DFT results

| Crystal | Space group | Case | Functional | Volume [Å³ per atom] |
|---|---|---|---|---|
| intermetallic BaIrNiCu | R3m | +0.8% biaxial strain in the (0001) plane | PBEsol | 20.7 |